Simulation summary

Compound & Space group & Theory & Remark & Harmonic average of the effective mass of holes over crystal directions [m0] \\
\hline
Hf$_2$ZrS$_3$Se$_3$ & P3m1 & optB88-vdW & - & 0.309 \\
In2Al4AsPSb4 & Cm & HISS+SOC & - & 0.163 \\
In$_2$S$_2$Se & I4$_1$md & r2SCAN+D3(BJ) & doubtful & 0.797 \\
Ba$_2$SiGeO$_6$ & Fm$\bar{3}$m & PBEsol & doubtful: the gap is so narrow that the bands may be inverted & 0.967 \\
ordered Sb$_2$Te$_{0.5}$Se$_{2.5}$ & Cm & r2SCAN+rVV10 & doubtful: the gap is so narrow that the bands may be inverted & 0.643 \\
BaRaSe$_2$ & R$\bar{3}$m & PBEsol & doubtful: two programs disagree under PBEsol & 0.454 \\
Cs4Br3I & Cmmm & r²SCAN & doubtful & 2.133 \\
In$_3$P$_2$Sb & P$\bar{4}$m2 & r²SCAN & doubtful: the gap is so narrow that the bands may be inverted & 0.074 \\